{"formula": "BaMnO2", "sg": "No. 152", "xc": "r2SCANh", "total magnetic moment per atom [μ_B/atom]": 0.00}
{"formula": "AuSbO4", "sg": "No. 10", "xc": "r2SCAN+rVV10", "total magnetic moment per atom [μ_B/atom]": 0.00}
{"formula": "Pb3CdRu4O14", "sg": "No. 166", "xc": "r2SCAN+U", "remark": "the magnetic order is undecided", "total magnetic moment per atom [μ_B/atom]": 0.27}
{"formula": "BaC2 (barium dicarbide)", "sg": "No. 166", "xc": "HSE06+D3", "total magnetic moment per atom [μ_B/atom]": 0.00}
{"formula": "ScIrMo2O8", "sg": "No. 71", "xc": "r2SCAN+U", "total magnetic moment per atom [μ_B/atom]": 0.00}
{"formula": "NaLi3B4C4", "sg": "P-3m1", "xc": "HSE06+D3", "total magnetic moment per atom [μ_B/atom]": 0.00}
{"formula": "Cs2CuNbTe4", "sg": "Fddd", "xc": "r2SCAN+rVV10", "total magnetic moment per atom [μ_B/atom]": 0.00}
{"formula": "ZrAuIn", "sg": "No. 216", "xc": "DFT (LDA)", "total magnetic moment per atom [μ_B/atom]": 0.00}
{"formula": "La7YZr6N14", "sg": "No. 148", "xc": "DFT (r2SCAN)", "total magnetic moment per atom [μ_B/atom]": 0.00}
{"formula": "MoO3 (molybdic anhydride)", "sg": "No. 13", "xc": "r2SCAN+U", "total magnetic moment per atom [μ_B/atom]": 0.00}
{"formula": "CuIrTe4", "sg": "No. 14", "xc": "r2SCAN+rVV10", "total magnetic moment per atom [μ_B/atom]": 0.00}
{"formula": "Li2Rh2Pt2GeSi", "sg": "No. 115", "xc": "DFT (r2SCAN)", "total magnetic moment per atom [μ_B/atom]": 0.00}
{"formula": "CaLu5Sc5SiO18", "sg": "Pmc21", "xc": "r2SCAN0", "total magnetic moment per atom [μ_B/atom]": 0.00}
{"formula": "Sn2GeS3", "sg": "Pnma", "xc": "r2SCAN+rVV10", "total magnetic moment per atom [μ_B/atom]": 0.00}
{"formula": "MnFe2S4", "sg": "No. 82", "xc": "DFT (r2SCAN)", "total magnetic moment per atom [μ_B/atom]": 0.71}
{"formula": "Ba5Ta4O15", "sg": "R-3m", "xc": "hybrid DFT (HSE06)", "total magnetic moment per atom [μ_B/atom]": 0.00}
{"formula": "K12Zn6OTe11", "sg": "No. 8", "xc": "r2SCAN+rVV10", "total magnetic moment per atom [μ_B/atom]": 0.00}
{"formula": "Sc2Si9C9O4", "sg": "No. 156", "xc": "r2SCAN+rVV10", "total magnetic moment per atom [μ_B/atom]": 0.00}
{"formula": "Pd4Ag3Hg", "sg": "R-3m", "xc": "DFT (r2SCAN)", "total magnetic moment per atom [μ_B/atom]": 0.00}
{"formula": "Ca3MgCdO5", "sg": "No. 156", "xc": "DFT (r2SCAN)", "total magnetic moment per atom [μ_B/atom]": 0.00}
{"formula": "Cu7NiO8", "sg": "No. 123", "xc": "r2SCAN+U", "total magnetic moment per atom [μ_B/atom]": 0.00}
{"formula": "BaSr3Te2Se2", "sg": "No. 129", "xc": "r2SCAN+rVV10", "total magnetic moment per atom [μ_B/atom]": 0.00}
{"formula": "2H-VS2", "sg": "P63/mmc", "xc": "DFT (r2SCAN)", "total magnetic moment per atom [μ_B/atom]": 0.00}
{"formula": "K2Sc6Te9", "sg": "P-31m", "xc": "r2SCAN+rVV10", "total magnetic moment per atom [μ_B/atom]": 0.00}
{"formula": "Ca3Al2Hf2SiO12", "sg": "No. 98", "xc": "DFT (r2SCAN)", "total magnetic moment per atom [μ_B/atom]": 0.00}
{"formula": "Ca2Fe2N3", "sg": "No. 12", "xc": "DFT (r2SCAN)", "total magnetic moment per atom [μ_B/atom]": 0.00}
{"formula": "Cu4SiS4", "sg": "No. 62", "xc": "DFT (r2SCAN)", "total magnetic moment per atom [μ_B/atom]": 0.00}
{"formula": "Pt4Cu3Hg2", "sg": "Cmmm", "xc": "DFT (r2SCAN)", "total magnetic moment per atom [μ_B/atom]": 0.00}
{"formula": "Pb3Cd2S3F4", "sg": "No. 5", "xc": "DFT (r2SCAN)", "total magnetic moment per atom [μ_B/atom]": 0.00}
{"formula": "Cs5Na13(BO3)6", "sg": "No. 1", "xc": "DFT (r2SCAN)", "total magnetic moment per atom [μ_B/atom]": 0.00}
{"formula": "Dy7O9F3", "sg": "No. 146", "xc": "DFT (r2SCAN)", "remark": "4f moments left out", "total magnetic moment per atom [μ_B/atom]": 0.00}
{"formula": "BaCu4Se3", "sg": "P4/mmm", "xc": "DFT (r2SCAN)", "total magnetic moment per atom [μ_B/atom]": 0.00}